Simulation summary

Crystal  System  Theory  Remark  Harmonic frequency ω [1/cm]  Harmonic frequency with H replaced by D [1/cm]
α-cristobalite SiO2(101) with 4.9 single silanols per nm²  band of the Si-O stretch of OH bonded to Hf and Si (one mode per cell) at the reacting site after the step Hf-O-H* + GaMe3 → Hf-O-GaMe2* + CH4 (earlier: HfCl4 binds at O-H and loses Cl as HCl, then H2O replaces the grafted group's Cl with OH, releasing HCl (three times)), 1.6 nm² cell  r2SCAN+rVV10  such values missed their lab check in r2SCAN+rVV10; the product may have lower forms  848  861